Simulation summary

PBEsol ΔSCF on r2SCAN+rVV10 geometries gives an S atom (in a molecule with no bond to the surface; bonded to 3 O and C; accepting an H bond from O) of intact adsorbed MeSO3H on Si(100)-(2×1), with one OH and one H on each dimer, and every OH on the same side of the row (coverage 0.85 per nm²) (remark: its lab check passed, but had no case like this; the surface is metastable, as it has a lower form; at best metastable, as a reacted form is lower) a core-level S 2p3/2 binding energy (from the vacuum level of the adsorbate-free surface, calibrated to one measured line) of 173.17 eV. HSE06 ΔSCF on r2SCAN+rVV10 geometries predicts that an S atom (in HNiS; bonded to H and Ni; accepting an H bond from O) of the adsorbed product of the step O-Ni(C5H5)* + H2S → O-Ni(SH)* + CpH (earlier: NiCp2 binds at O-H and loses Cp as CpH) on α-cristobalite SiO2(101) surface with 4.9 single silanol groups per nm² (surface coverage 0.61 nm⁻²) (remark: its lab check passed, but had no case like this; the product may have lower forms) has a core-level S 2p3/2 binding energy (from the vacuum level of the adsorbate-free surface, calibrated to one measured line) of 168.57 eV. r2SCAN ΔSCF on r2SCAN+rVV10 geometries gives an S atom (bonded to 2 O, and to O of the surface) of intact adsorbed SO2 on hydroxylated monoclinic HfO2(-111), with 2.3 terminal OH and 2.3 bridging OH per nm² (coverage 0.76 per nm²) (remark: its lab check passed, but had no case like this; less sure, as electrons probably drifted into a level that the hole pulls down) a core-level S 2p3/2 binding energy (from the vacuum level of the adsorbate-free surface, calibrated to one measured line) of 172.47 eV. HSE06 ΔSCF on r2SCAN+rVV10 geometries gives an S atom (bonded to H and C, and to Ga of the surface; donating an H bond to O) of intact adsorbed EtSH on pristine β-Ga2O3(010) (surface coverage 0.73 nm⁻²) (remark: its lab check passed, but had no case like this; the surface is metastable, as it has a lower form; at best metastable, as a reacted form is lower) a core-level S 2p3/2 binding energy (from the vacuum level of the adsorbate-free surface, calibrated to one measured line) of 169.74 eV.